Simulation summary

orthorhombic Ca2Ge(001) on tetragonal Ba2HfS4(001) was studied in r²SCAN+rVV10, where its work of separation equals 0.76 J/m², its closest atomic contact across the interface equals 2.73 Å and its interface dipole Δ equals 0.07 eV.
Within r²SCAN+rVV10, monoclinic InGa3N4(010) [wurtzite (11-20)] on orthorhombic Ag2SeO4(001) is found to have a work of separation of 1.26 J/m², a closest atomic contact across the interface of 1.94 Å and an interface dipole Δ of -0.29 eV.
Within r²SCAN+rVV10, WC-type MoP(10-11) on orthorhombic BaAg2(112) is found to have a work of separation of 2.07 J/m², a closest atomic contact across the interface of 2.58 Å and a contact potential difference Φ(MoP) − Φ(BaAg2) of 1.62 eV.
Within r²SCAN+rVV10, P6/mmm ZrB2(10-11) on P-4m2 AlInP2(112) [zincblende (110)] (remark: this method failed a lab check: work of separation) is found to have a work of separation of 1.95 J/m².